cubic Y2Ni2O7 in Fd-3m, no. 227, (3 3 1) face, no spin by DFT-r2SCAN (remark: may be polar) => E_surf 1.71 J m-2
β-NaAlO2, (1 0 0) face by DFT-r2SCAN => E_surf 1.42 J m-2
hexagonal Ti9Ga4B12 in P-6m2, no. 187, (0001) face by DFT-r2SCAN => E_surf 0.90 J m-2
monoclinic Y4In2Se7 in C2/m, no. 12, (1 1 1) face by r2SCAN+rVV10 => E_surf 0.73 J m-2